At the DFT-PBE level, orthorhombic HfNiSi$_{2}$ (Pmma) (external pressure of 12 GPa) shows a calculated electronic band gap of 0.00 eV. According to DFT-r2SCAN, trigonal ordered WS$_{1.75}$Se$_{0.25}$ (P3m1) (-3% strain along [11$\bar{2}$0], no Poisson relaxation) has a calculated smallest direct gap of 1.701 eV. At the PET-OMat-S (machine-learned potential) level, monoclinic PdVGeSi (Pm) (remark: without LO-TO splitting) shows a top zone-centre optical mode of 383 1/cm. At the DFT (LDA) level, trigonal Pb$_{2}$MgS$_{3}$ (P$\bar{3}$m1) shows a volume per atom of 22.7 Å³/atom. At the SCAN level, orthorhombic ordered Si$_{2.5}$Ge$_{0.5}$C$_{2}$ (Imm2) (-3% uniaxial strain parallel to [010]) shows an average DOS within approximately ±0.2 eV of the Fermi level of 0.069 states/eV per atom. According to DFT-HSE06, vacancy-ordered double perovskite Rb$_{2}$TiCl$_{6}$ has a calculated smallest direct gap of 3.552 eV. According to DFT-PBEsol, GaScO3 (Cm) (+5.4% shear strain between [001] and [010]) has an electron band mass of 0.41 m₀. According to RPBE, cubic RbCdF$_{3}$ (Pm$\bar{3}$m) (under biaxial strain of -0.75% in the (110) plane) has an energy difference ΔE with respect to the unstrained lattice of 0.659 meV atom⁻¹ and a half-trace of the in-plane stress tensor (compression negative) of -0.583 GPa. At the SevenNet-l3i5+D3(BJ) (machine-learned potential) level, Mg2GeSiO6 (Cc) shows an E$_{f}$ of -2.53 eV/atom. At the MS2 level, M-type LuTaO$_{4}$ (remark: doubtful: it includes the strain energy of another functional's geometry) shows an E$_{f}$ of -3.36 eV/atom. According to DFT-PBE, a 2D sheet of Sb$_{2}$Se$_{3}$ has an a of 4.037 Å, a b lattice parameter of 10.47 Å, an average nearest-neighbor distance of 2.699 Å and a thickness excluding van der Waals radii of 5.885 Å. At the optB88-vdW level, γ-GaSe (R3m) (+2% equibiaxial strain in (0001), other strain components zero) shows an energy difference ΔE with respect to the unstrained lattice of 6.921 meV atom⁻¹ and a half-trace of the in-plane stress tensor (compression negative) of 2.001 GPa. At the DFT-PBE level, GeScSbS4 (I-4m2) shows a volume per atom of 22.2 Å³/atom. According to DFT (LDA), trigonal Ag$_{5}$CuSn$_{6}$ (P$\bar{3}$m1) (under biaxial strain of -1.5% in the (0001) plane) has an average DOS within approximately ±0.4 eV of the Fermi level of 0.334 states/eV per atom and a half-trace of the in-plane stress tensor (compression negative) of -2.422 GPa. According to DFT-PBE, monoclinic LiAg$_{3}$Rh$_{2}$O$_{6}$ (C2/m) (+3% uniaxial strain parallel to [001]) has a volume per atom of 12.8 Å³/atom. According to DFT-PBE, orthorhombic GeAs$_{2}$S$_{2}$Te$_{2}$ (Imm2) has a ρ$_{calc}$ of 5.009 g/cc, an average nearest-neighbor distance of 2.455 Å, an a of 5.493 Å, a b lattice parameter of 5.723 Å, a c of 11.43 Å and a mean radius of the first coordination shell around the arsenic site of 2.809 Å.